Mn1 Pt2 Zr1 (No. 139), V_Mn (q = 0) defect, 32-atom supercell, elemental reference states
functional: r2SCAN
formation energy E_f: 0.90 eV

Pd2 Ta1 (No. 69)
functional: PBEsol
remark: doubtful: it relaxed to a cell whose proportions differ from the given one's by over 8%
near-Fermi-level density of states (DOS, window half-width ≈ 0.4 eV): 0.529 states/eV per atom
GH: 52.91 GPa
polycrystalline Young's modulus (Hill): 147.5 GPa
stiffness matrix element C11: 262.8 GPa
stiffness matrix element C12: 255.9 GPa
stiffness matrix element C13: 164.0 GPa

ordered Sn0.25Ge0.75O2 (No. 5)
functional: MVS
theoretical widest DOS gap near the Fermi level EF: 4.191 eV
theoretical highest occupied to lowest unoccupied eigenvalue gap: 4.191 eV

Mg2Cd4S5Se (Cm), Mn substituting for Cd (site 2 of 4), 1 in 12
functional: r2SCAN
net magnetic moment of the simulation cell (spin only): 5 μB
largest single-site spin moment (m_max): 4.394 μB

Ba2CaAu (P4/mmm), neutral Ca vacancy, 32-atom cell
functional: HSE06
near-Fermi-level density of states (DOS, window half-width ≈ 0.4 eV): 0.881 states/eV per atom

Mg2Ir3Zn3 (Amm2), (010) surface, 11.8 Å film
functional: r2SCAN
E_vac − EF: 4.52 eV

C1 N2 Nb2 V1 (No. 156), v_V (q = 0) defect (next to 6 N), 48-site supercell
functional: HSE06
near-Fermi-level density of states (DOS, window half-width ≈ 0.4 eV): 0.256 states/eV per atom
spin polarization near the Fermi level: 5.18 %
net magnetic moment of the simulation cell (spin only): 6.036 μB
largest single-site spin moment (m_max): 0.801 μB

Au1 In2 Ti1 (No. 123), In_Au (q = 0) defect, 32-site supercell
functional: r2SCAN
near-Fermi-level density of states (DOS, window half-width ≈ 0.4 eV): 0.474 states/eV per atom

Ru2 Ta1 Ti3(110) surface (No. 123), 8.6 Å thick
functional: SevenNet-l3i5 (machine-learned potential)
surface formation energy: 1.85 J m-2

C3 Ge8 Si5 (No. 8), As_Si defect (site 1 of 5), 1 out of 15
functional: r2SCAN
cell parameter a: 6.360 Å
unit cell dimension b: 3.671 Å
c: 24.39 Å
average distance from the dopant site to its 4 nearest neighbors: 2.391 Å
per-atom volume change ΔV/V0: 0.320 %

SnPtSSe3 (P3m1)
functional: rev-vdW-DF2
near-Fermi-level density of states (DOS, window half-width ≈ 0.4 eV): 0.156 states/eV per atom

Au2 La1 Pt2 (No. 71)
functional: optB88-vdW
near-Fermi-level density of states (DOS, window half-width ≈ 0.4 eV): 0.360 states/eV per atom

Bi1 Nb1 Zr2(110) surface (No. 123), 15.5 Å thick
functional: r2SCAN
E_vac − EF: 4.06 eV

I6 Li2 Se1 (No. 148), 2D form, layer count 1
functional: r2SCAN+D3(BJ)
formation energy: -0.78 eV atom⁻¹

In1 Te1 (No. 225), Sb_In defect, dopant: Sb, 12.5%
functional: r2SCAN-L
remark: doubtful: the k-mesh, or the interpolation on it, may be too coarse
near-Fermi-level density of states (DOS, window half-width ≈ 0.4 eV): 0.456 states/eV per atom

O4 Sn1 Zr1 (No. 88)
functional: PBEsol
formation energy: -2.56 eV atom⁻¹

ordered AlAs0.75Sb0.25 (No. 8), S_As defect (site 3 of 4), 1 out of 12
functional: r2SCAN
theoretical widest DOS gap near the Fermi level EF: 1.091 eV
theoretical highest occupied to lowest unoccupied eigenvalue gap: 0.000 eV

ordered Al0.5In0.5VO4 (No. 12)
functional: PBEsol
formation energy: -2.41 eV atom⁻¹

F8 Ge2 Sn1, 2D form
functional: r2SCAN+rVV10
theoretical widest DOS gap near the Fermi level EF: 4.109 eV
theoretical highest occupied to lowest unoccupied eigenvalue gap: 4.109 eV

Cd1 Ge1 O4 Zn1 (No. 74), Sb_Zn defect, 1 out of 4
functional: r2SCAN+SOC
substitution energy: 3.38 eV

Zr6C3O2 (C2/m), neutral C vacancy (site 1 of 2), 33-atom cell
functional: PBEsol
near-Fermi-level density of states (DOS, window half-width ≈ 0.4 eV): 0.369 states/eV per atom

Mo1 Pt4 (No. 87)
functional: r2SCAN
near-Fermi-level density of states (DOS, window half-width ≈ 0.4 eV): 0.859 states/eV per atom

Na3MoCl6 (P-31c), neutral Na vacancy (site 2 of 2), 40-atom cell
functional: r2SCAN
net magnetic moment of the simulation cell (spin only): 11 μB
largest single-site spin moment (m_max): 2.286 μB

Bi3 Pt2 Te1 (No. 147)
functional: PBEsol
near-Fermi-level density of states (DOS, window half-width ≈ 0.4 eV): 0.461 states/eV per atom

Al5 Cu2 Ni3 (No. 65)
functional: PBEsol
remark: without LO-TO splitting
highest Γ-point phonon frequency: 349 cm⁻¹

Pd2Rh2Ni (Cm)
functional: SevenNet-l3i5 (machine-learned potential)
formation energy: 0.09 eV atom⁻¹

Ca1 Pd4 Sb3 Sr2 (No. 115), V_Sb (q = 0) defect (5-fold site), 30-atom supercell, elemental reference states
functional: r2SCAN
formation energy E_f: 2.62 eV

Hf2Au2In (P42/mnm)
functional: SOGGA11
formation energy: -0.61 eV atom⁻¹

Ag7 Pd2 (No. 189), Pd_Ag (q = 0) defect (13-fold site), Ag-rich limit, 27-atom supercell
functional: PET-OMat-S (machine-learned potential)
formation energy E_f: 0.01 eV

N2 Na1 Ta1(110) surface (No. 122), 3.8 Å thick
functional: PBEsol
theoretical Eg: 1.01 eV

Cs2TeCl4Br2 (I4/mmm), neutral Br-on-Cl antisite, 36-atom cell, from the pure elements
functional: r2SCAN+D4
formation energy E_f: 0.26 eV

Al5 Co4 Nb1(110) surface (No. 123), 6.0 Å thick
functional: r2SCAN
surface formation energy: 2.38 J m-2